compound; system; theory; remark; nuclear quadrupole interaction constant C_Q(¹¹⁵In) [MHz]; quadrupole asymmetry parameter η
amorphous InGaZnO4 generated with a cooling rate of 270 K/ps; In atom (bonded to 5 O at 2.05 to 2.22 Å), sample 8, generated by quenching, no defect introduced; r²SCAN; "such values missed their lab check, which had only other elements; a learned potential made the glass"; 272; 0.45